DFT results

Q: What does DFT (r2SCAN) give for Al$_{3}$CuPtTi in #38 (under 6 GPa pressure)?
A: The a-axis lattice constant is 3.855 Å, the cell length b is 3.661 Å, the lattice parameter c is 11.85 Å, the D$_{calc}$ is 7.693 g/cm3, the mean nearest-neighbour (NN) spacing is 2.647 Å and the smallest first-neighbour distance of aluminum is 2.625 Å.

Q: What does DFT (r2SCAN) give for Al$_{3}$Zr$_{4}$C$_{6}$ in #194?
A: The average volume per atom is 12.3 Å³ per atom.

Q: What does PET-OMat-S (machine-learned potential) give for Zr$_{4}$HfN$_{5}$ in #166 (remark: without LO-TO splitting)?
A: The maximum zone-center phonon frequency (no LO-TO splitting) is 511 1/cm.

Q: What does DFT (PBEsol) give for In$_{7}$P$_{4}$As$_{3}$ in #8?
A: The a-axis lattice constant is 18.34 Å, the cell length b is 4.216 Å, the lattice parameter c is 10.31 Å, the D$_{calc}$ is 5.174 g/cm3, the mean nearest-neighbour (NN) spacing is 2.561 Å and the β (conventional cell) is 111.9 degrees.